fcc cobalt metal(111) surface, d_slab = 8.1 Å | WC | net magnetization: 1.7 μ_B/atom
YCo3Ni2 [Cmmm] | PBE | net magnetization: 0.8 μ_B/atom
orthorhombic ZnNi2Fe(110) surface [Pmmm], d_slab = 6.1 Å | PBEsol | net magnetization: 0.9 μ_B/atom
cubic PbRuFe2(110) surface [Fm-3m], d_slab = 4.3 Å | PBE | net magnetization: 1.5 μ_B/atom